Computed values

PET-MAD-S 1.6 (machine-learned potential) gives F6PbPd [R-3m] a lowest optical phonon at the zone centre (negative if imaginary) of -88.33 cm⁻¹.